Calculated properties

AlB2 in P6/mmm, on the lattice of MgB2 by DFT (LDA) -> calculated band gap 0.0 eV
Ga2AlN2P in Imm2, #44 by DFT (LDA) -> calculated direct band gap 0.272 eV